According to r2SCAN, an O atom (neighbours Ga at 1.82 Å (which has 4 O), Zn at 1.94 Å (4 O), Zn at 2.00 Å (4 O), Zn at 2.27 Å (4 O); 2.47 Å from the defect) at interstitial H (charge 0; as H on metal; nearest metals Zn at 1.8 Å, Zn at 1.8 Å, Zn at 2.5 Å, Zn at 2.6 Å and Ga at 2.8 Å) in low-density amorphous structure of InGaZnO4 at 5.53 grams per cubic centimetre (remark: a learned potential made the glass; the structure isn't a minimum in HSE06; this form is never the stable one in HSE06) has a net s spin on the atom (in its PAW sphere) of 0.004 electrons and a net p spin on the atom (in its PAW sphere) of 0.098 electrons.